chalcopyrite zinc tin arsenide in #122, (110) surface plane, terminated by As over ZnSn, from the bulk band edges
functional: r2SCAN+rVV10
conduction band minimum below the vacuum level: 4.67 eV

Zn₂SnGeN₄ in #31, (110) surface plane, terminated by GeN over ZnN, from the bulk band edges
functional: r²SCAN
conduction band minimum below the vacuum level: 4.61 eV

AgCuIn₂Se₄ in #82, (101) surface plane, terminated by Ag over Se, from the bulk band edges
functional: r2SCAN+rVV10
conduction band minimum below the vacuum level: 5.09 eV

ScGaO3 in P63cm, (10-10) surface, ending in O over ScGaO, O and ScGaO3, from the bulk band edges
functional: HSE
conduction band minimum below the vacuum level: 2.05 eV

BaSrMgSbP in Cmc21, (010) surface, ending in Ba over P, from the bulk band edges
functional: r2SCAN+rVV10
conduction band minimum below the vacuum level: 1.24 eV

Ag₂MgGeS₄ in #31, (010) surface plane, terminated by Ag₂S₂ over GeS, from the bulk band edges
functional: r²SCAN
conduction band minimum below the vacuum level: 4.23 eV

monoclinic BaBiO3 in C2/m, (111) surface, ending in O over O and O, from the bulk band edges
functional: HSE
conduction band minimum below the vacuum level: 4.33 eV

Na₂ZrGe₂O₇ in #2, (11̄0) surface plane, terminated by O over O and Na, from the bulk band edges
functional: r²SCAN
conduction band minimum below the vacuum level: 2.23 eV